Calculated properties

r2SCAN meta-GGA run on Sn3Si4C3 [P1], neutral V(Si) defect (site 3 of 4), 30-atom cell, from the pure elements (remark: doubtful: a label or description may not fit the structure that was computed) finished: E_f = -0.03 eV
HISS run on CsMnBiCl6 [P312], (11-20) surface, 6.8 Å film finished: E_vac − E_VBM = 8.21 eV
GGA-PBEsol run on Co2MgCa2 [C2/m] finished: volume per atom = 19.8 A^3/atom
r2SCAN meta-GGA run on Sr4Fe4O11 [Cmmm], Se substituting for O (site 2 of 3), 1 in 22 (remark: not the ground state) finished: a-axis lattice constant = 8.022 Å, lattice constant b = 11.01 Å, length of lattice vector c = 5.483 Å, doped-site bond distance d_avg, averaged over the 2 nearest neighbours = 2.261 Å, relative variation of the volume per atom = 5.673 %
GGA-PBEsol run on Zn4MgSe4Te [Cm], (010)-oriented surface, 4.1 Å film finished: theoretical direct band gap = 2.542 eV
r2SCAN meta-GGA run on AlCu3Ti2 [Cmmm], (010)-oriented surface, 19.0 Å film finished: mean nearest-neighbour distance = 2.548 Å, slab thickness between the outermost nuclei = 17.20 Å, separation of the closest pair of atoms = 2.466 Å
r²SCAN+SOC run on Zn2HgS2Se [P3m1] finished: electron band mass = 0.11 m_0
vdW-DF-cx run on Cu4Ni2Ca [I4/mmm], (100)-oriented surface, 9.3 Å film finished: vacuum work function = 4.00 eV
r2SCAN meta-GGA run on Fr4TlBr5 [I4], (100) surface, 11.3 Å film finished: surface formation energy = 0.12 J m-2
HSE06+D3 run on MgI2 [R-3m], sheet, 2 layers finished: mean nearest-neighbour distance = 2.915 Å, thickness t measured between outermost atomic centres = 10.34 Å, mean layer spacing = 7.027 Å
PET-MAD-S 1.6 (machine-learned potential) run on Sr2Sb [I4/mmm], (100) surface, 12.4 Å film finished: surface formation energy = 0.53 J m-2
HSE06 hybrid DFT run on AlZnPd4Zr2 [P-3m1], (10-10)-oriented surface, 7.4 Å film (remark: doubtful: it includes the strain energy of another functional's geometry) finished: surface formation energy = 1.96 J m-2
r²SCAN+rVV10 run on NiCo3Mn4 [I4/mmm], (100)-oriented surface, 6.0 Å film finished: DOS within ~0.2 eV of EF = 0.489 states/eV per atom, largest local magnetic moment (spin contribution) = 3.769 μB
GGA-PBEsol run on Ag3AsSe4 [Pmn21] finished: formation enthalpy = -0.03 eV/atom
MS-PBEl run on TaSrF7 [P21/m], (010)-oriented surface, 3.6 Å film finished: conduction band minimum below the vacuum level = 2.49 eV
HSE06 hybrid DFT run on La3Al4 [Immm] finished: B0 = 52 GPa